{"formula": "bare Pd(111) surface", "case": "Ti atom (in C6H18N3Ti; bonded to 3 N, and to 3 Pd of the surface) of the adsorbed product of the step Ti(NMe2)4 → Ti(NMe2)3* + NMe2*, at a coverage of 0.95/nm²", "xc": "r2SCAN on r2SCAN+rVV10 geometries", "remark": "the product may have lower forms", "Ti Bader charge (ground state) [e]": 1.86, "QTAIM charge of Ti in the presence of the core hole, including the hole's charge [e]": 1.51, "change in adsorbate Bader electron population from the ground state to the core-hole state (overestimates electron transfer)": 1.13}
{"formula": "amorphous HfO2 on monolayer WSe2", "case": "W atom (bonded to 1 H at 1.86 Å and 5 Se at 2.47 to 2.57 Å; bonded to the added H; 3.2 Å into the monolayer WSe2 from the other interface) at a Se vacancy with added 2 H (charge 0; 2.0 Å into the monolayer WSe2 from the interface) in a stack", "xc": "HSE06 ΔSCF on HSE06+D3(BJ) geometries", "remark": "atoms' shifts narrowly missed their lab check; one small model of the interface", "W 4f binding-energy shift relative to the defect-free monolayer WSe2 mean line [eV]": 0.16}
{"formula": "β-trisilicon tetranitride", "case": "substitutional Ga impurity at the Si site, charge state 0, 1 unpaired electron, isotropic average", "xc": "r2SCAN + T-matrix and Boltzmann transport", "remark": "this method missed its lab check; leaves out scattering by the defect's spin or reorientation; may not be converged in the phonon mesh; this method makes the pure crystal's conductivity far too high; a defect's relative effect may be much too large; sensitive to a small gap between the defect's levels", "defect concentration for a 10% reduction in lattice thermal conductivity at 300 K [per cm³]": 3.6e+18, "defect concentration for a 50% reduction in lattice thermal conductivity at 300 K [per cm³]": 5.3e+19}
{"formula": "reaction Rh(CH2CHCHCH2)(Cp)* + O* → Rh(CH2CHCHCH)(Cp)* + OH* on Rh(100)", "xc": "harmonic transition-state theory on rev-vdW-DF2", "remark": "this method missed its lab check on barriers; an adsorbate's ring lies on the surface, and has nearly left its metal", "log10(kf/s⁻¹) at 200 °C, per site at unit coverages": 1.1, "log10(kf/s⁻¹) at 300 °C, per site at unit coverages": 3.0, "log10(kf/s⁻¹) at 400 °C, per site at unit coverages": 4.3, "log10 kb (s⁻¹ per site, unit coverages) at 300 °C": 0.4}